At the DFT-r2SCAN level, Ga4Ta3NbO16 (I-42m) shows an electron effective mass of 0.60 m_e. According to DFT (LDA), InAl4GaAs6 (P3m1, #156) has an electron effective mass of 0.08 m_e. At the DFT-r2SCAN level, a sheet of ordered PbSe0.125S0.875 shows an electron effective mass of 0.17 m_e. According to rSCAN, lithium orthothiogermanate (Li4GeS4) (Cmcm, #63) has an electron effective mass of 0.66 m_e. At the DFT-PBE level, cubic boron monoarsenide (F-43m, #216) shows an electron effective mass of 0.30 m_e. According to r2SCAN+D3(BJ), Al2CS (P3m1, #156) has an electron effective mass of 0.39 m_e. According to DFT (LDA), Ga3Te2Se (C2/m) has an electron effective mass of 0.21 m_e. According to PBE+D3(BJ), a sheet of 2H-WSSe (P63mc) (3 layers) has an electron effective mass of 0.61 m_e. According to DFT-PBEsol, dilithium trisulfide (Li2S3) (Cmc21, #36) has an electron effective mass of 0.59 m_e. At the DFT-r2SCAN level, ordered TlSe0.25S0.75 (Fmm2, #42) shows an electron effective mass of 0.29 m_e. According to r2SCAN+D3(BJ), CdI2-type platinic oxide has an electron effective mass of 0.88 m_e. In experiments on Si (phase not stated), the electron mass is 0.19 m_e (smallest effective mass). According to DFT-r2SCAN, bct elemental silicon (I4/mmm, #139) has an electron effective mass of 0.37 m_e. According to DFT-PBE, ZrSiGeO6 (P2, #3) has an electron effective mass of 0.84 m_e. According to DFT-PBEsol, YGaAlN3 (Cm) has an electron effective mass of 0.23 m_e. According to r2SCAN+D3(BJ), a sheet of W3S5Se (Cm, #8) (thickness of 2 layers) has an electron effective mass of 0.31 m_e. According to rev-vdW-DF2, Ge2SnSiO8 (Immm, #71) has an electron effective mass of 0.26 m_e. At the DFT (LDA) level, a sheet of ordered GaTe0.5Se0.5 (P63mc, #186) (1L) shows an electron effective mass of 0.15 m_e. According to rev-vdW-DF2, a sheet of 2H-WTe2 (P63/mmc) (4 layers) has an electron effective mass of 0.44 m_e. At the DFT-PBEsol level, CsRbH4P2O8 (Pm, #6) shows an electron effective mass of 0.49 m_e. According to SCAN, InAlGa2O6 (R3, #146) has an electron effective mass of 0.26 m_e. According to DFT-r2SCAN, Al3Ga3As4Sb2 (Cm, #8) has an electron effective mass of 0.10 m_e. At the DFT (LDA) level, ordered CrCl1.5Br1.5 (R3, #146) (remark: doubtful) shows an electron effective mass of 2.23 m_e. At the DFT-PBE level, BaAl2TiO6 (R-3, #148) shows an electron effective mass of 2.40 m_e. According to r2SCAN+D3(BJ), Hf2ZrS4Te2 (C2/m) (remark: doubtful) has an electron effective mass of 0.66 m_e.